At the PBE level, Li₂MnGe (space group Fm3̄m, cubic) shows a calculated VBM–CBM gap of 0.0 eV.